Computed values

| formula | symmetry | method | result |
|---|---|---|---|
| monoclinic Ca3Zn2CdS3Se3 | Cm, #8 | MACE-MPA-0 (machine-learned potential) | Hill shear modulus 12.51 GPa; VRH-averaged elastic modulus E 33.79 GPa; ν_VRH 0.351; longitudinal acoustic velocity (polycrystalline average) 3.913 km/s; polycrystalline shear wave velocity 1.875 km/s; θD from the mean sound velocity 209.0 K |
| cubic CsKMoBr6 | F-43m, #216 | LDA+U | mean atomic volume 29.1 Å³/atom |
| orthorhombic FeIr3 | Cmcm, #63 | r2SCAN meta-GGA | electronic density of states near the Fermi level (within about 0.4 eV) 0.882 states/eV per atom; maximum local spin moment 3.157 Bohr magnetons |
| tetragonal La2FeGaC | P4/mmm, #123 | optB86b-vdW | electronic density of states near the Fermi level (within about 0.2 eV) 0.690 states/eV per atom; spin polarization around the Fermi energy -1.34 %; maximum local spin moment 0.870 Bohr magnetons |